| compound | space group | method | theoretical band gap [eV] | measured |
|---|---|---|---|---|
| Ga6Al2S9 | P3m1, trigonal | DFT-HSE06 | 1.77 | - |
| Li2GaAlSe4 | I-4, tetragonal | HSEsol | 3.58 | - |
| Mn2PdAs | P2_1/m, monoclinic | DFT-r2SCAN | 0.00 | - |
| PbGeO3 | R-3, rhombohedral | DFT-HSE06 | 3.86 | PbGeO3 (phase not stated): optical gap = 3.94 eV (powder, nanostructure, flower-like microstructures of nanorods 100-300 nm wide, optical absorption edge) |
| Ba4NI4F | I222, orthorhombic | DFT-HSE06 | 2.52 | - |
| BaAg2GeS4 | I222, orthorhombic | DFT-r2SCAN | 1.08 | BaAg2GeS4 (tetragonal, I-42m): band gap = 2.12 eV |
| TlSr2TaO6 | R-3, rhombohedral | r²SCANh | 3.80 | - |
| V2BrCl7 | Pm | r²SCAN+U+rVV10 | 0.64 | - |
| Zn3TaO3F5 | Pmm2, orthorhombic | DFT-HSE06 | 5.16 | - |
| GaI | Cmcm, orthorhombic | DFT-HSE06 | 2.09 | - |
| TlY2CuO4 | R-3m, rhombohedral | DFT-HSE06 | 1.51 | - |
| BaBiO2F | P4/nmm | r²SCANh | 1.81 | - |